Au2 Sc1 Sn2 Y1 (space group P3m1); GGA-PBEsol (remark: doubtful: the average over energy may be far from the value at the Fermi level itself, and can even change the other way); density of states within about 0.2 eV of the Fermi level 0.222 states/eV per atom
NbCo4Pt (space group F-43m); GGA-PBEsol; density of states within about 0.2 eV of the Fermi level 1.704 states/eV per atom; spin polarisation near the Fermi level -64.58 %; shear modulus (Hill average) 103.4 GPa; Young's modulus (Hill average) 269.9 GPa; elastic constant C11 368.6 GPa; elastic constant C12 161.5 GPa
GaAl4N2Sb3 (space group R3m); rSCAN; density of states within about 0.2 eV of the Fermi level 0.158 states/eV per atom
Bi1 Co1 Sb1 Y6 (space group P-6), +1% (10-10) biaxial strain; GGA-PBEsol (remark: doubtful: the average over energy may be far from the value at the Fermi level itself, and can even change the other way); density of states within about 0.2 eV of the Fermi level 1.298 states/eV per atom
TiInCl6 (space group R-3); GGA-PBEsol; density of states within about 0.2 eV of the Fermi level 0.339 states/eV per atom; shear modulus (Hill average) 19.12 GPa; Young's modulus (Hill average) 45.79 GPa; elastic constant C11 44.62 GPa; elastic constant C12 5.87 GPa; elastic constant C13 18.86 GPa
B2 CoSi; MS2; density of states within about 0.2 eV of the Fermi level 0.140 states/eV per atom; spin polarisation near the Fermi level 31.60 %; largest spin moment on one atom 0.956 μB
Co1 Fe1 Sc2 (space group P4/mmm); GGA-PBEsol; density of states within about 0.2 eV of the Fermi level 0.989 states/eV per atom; mean Fermi velocity 2.704 10⁵ m/s; spin polarisation near the Fermi level -55.70 %; largest spin moment on one atom 0.641 μB; magnetocrystalline anisotropy (positive for an easy axis) 0.046 meV/atom; magnetocrystalline anisotropy per volume (positive for an easy axis) 0.512 MJ/m³
Mn1 Ni2 Pt1 (space group P4/mmm), lattice fixed to that of MnPtPd2; GGA-PBEsol; density of states within about 0.2 eV of the Fermi level 0.954 states/eV per atom; mean Fermi velocity 2.812 10⁵ m/s; spin polarisation near the Fermi level -25.98 %; largest spin moment on one atom 3.658 μB; orbital moment of the most magnetic element 0.039 μB
Mn2CoS2O4 (space group Cm), -0.8% uniaxial strain along [010]; rVV10; density of states within about 0.2 eV of the Fermi level 0.415 states/eV per atom; spin polarisation near the Fermi level 78.46 %; largest spin moment on one atom 2.585 μB; energy relative to the unstrained cell 0.109 meV/atom; uniaxial stress, positive in tension -0.738 GPa
Al5 Co1 Cu2 Ni1 Ru1 (space group Amm2); r²SCAN; density of states within about 0.2 eV of the Fermi level 0.263 states/eV per atom; spin polarisation near the Fermi level 8.88 %; largest spin moment on one atom 0.763 μB
Ru1 Ta1 W2 (space group Fm-3m); HSE; density of states within about 0.2 eV of the Fermi level 0.598 states/eV per atom; mean Fermi velocity 4.577 10⁵ m/s
BaZnInGa2 (space group Imm2); PBEsol+D3(BJ); density of states within about 0.2 eV of the Fermi level 0.339 states/eV per atom
In1 Rh3 Zn2 (space group P4/mmm); GGA-PBEsol; density of states within about 0.2 eV of the Fermi level 0.405 states/eV per atom; shear modulus (Hill average) 83.76 GPa; Young's modulus (Hill average) 219.3 GPa; elastic constant C11 263.6 GPa; elastic constant C12 152.4 GPa; elastic constant C13 154.6 GPa
Co7Sn (space group Fm-3m); r²SCAN; density of states within about 0.2 eV of the Fermi level 0.638 states/eV per atom; spin polarisation near the Fermi level -46.90 %; largest spin moment on one atom 1.863 μB
In1 Mg3 Te4 (space group Cmmm); HSE; density of states within about 0.2 eV of the Fermi level 0.154 states/eV per atom
Br5 Cs2 Ir1 (space group P4/mmm); GGA-PBEsol; density of states within about 0.2 eV of the Fermi level 0.943 states/eV per atom
In2 La2 Lu2 O1 (space group I4/mmm); HSE; density of states within about 0.2 eV of the Fermi level 0.269 states/eV per atom; shear modulus (Hill average) 42.59 GPa; Young's modulus (Hill average) 104.2 GPa; elastic constant C11 125.6 GPa; elastic constant C12 50.92 GPa; elastic constant C13 27.04 GPa
Ag1 In1 S1 Se1 (space group R3m); GGA-PBEsol; density of states within about 0.2 eV of the Fermi level 0.326 states/eV per atom; mean Fermi velocity 3.930 10⁵ m/s
Al1 Au5 Zn4 (space group P4/mmm), lattice fixed to that of Pd5Zn4Al; HSE; density of states within about 0.2 eV of the Fermi level 0.189 states/eV per atom
Hf1 Si4 Ta1 W2 (space group Pmmm); GGA-PBEsol; density of states within about 0.2 eV of the Fermi level 0.524 states/eV per atom
Ag1 Cu4 Nb1 (space group F-43m); BLYP; density of states within about 0.2 eV of the Fermi level 0.636 states/eV per atom
KCaSn2O6 (space group Cmmm), on the lattice of KCaNb2O6; LDA; density of states within about 0.2 eV of the Fermi level 0.646 states/eV per atom
Ba2 Ir1 Ni1 Zn6 (space group R-3m), +1% [1-100] uniaxial strain; GGA-PBEsol; density of states within about 0.2 eV of the Fermi level 0.460 states/eV per atom; energy relative to the unstrained cell 0.273 meV/atom; uniaxial stress, positive in tension 0.396 GPa
Ag2TcF6 (space group P-3m1); revTPSS (remark: doubtful: the average over energy may be far from the value at the Fermi level itself, and can even change the other way); density of states within about 0.2 eV of the Fermi level 1.617 states/eV per atom